Calculations on a neutral O interstitial in LaGeI [P-3m1] (24-atom cell, from the pure elements) with LDA (remark: doubtful: it includes the strain energy of another functional's geometry) yield a formation enthalpy of -4.2 eV.